formula, system, theory, remark, result
CH3O adsorbed on Si-terminated IrSi(011) (axes b < a < c), -, RPBE//rev-vdW-DF2, the same calculation in rev-vdW-DF2 missed its lab check, "formation energy (against CH4(g), H2O(g) and H2(g)) 0.35 eV"
(0001) face of beta-Si3N4 bearing 6.0 NH2 and 6.0 NH species per square nanometre, "adsorbed product of the step N-H* + HfBr4 → N-HfBr3* + HBr, coverage 0.67 per nm²", r2SCAN on r2SCAN+rVV10 geometries, the product may have lower forms, shift of the vacuum level by the adsorbate (relative to the adsorbate-free surface) 1.87 eV